Crystal & Space group & Method & Static refractive index n(0) & ε$_{inf}$ & Refractive index at 589 nm & Static electronic birefringence & Δn(589 nm) & Direct-transition absorption onset at α = 1 × 10⁴ cm⁻¹ [eV] \\
\hline
CaNbO$_{3}$ & P$\bar{1}$, triclinic & r²SCAN shifted to the HSE06 gap & 2.27 & 5.15 & 2.68 & 0.525 & 1.278 & 1.95 \\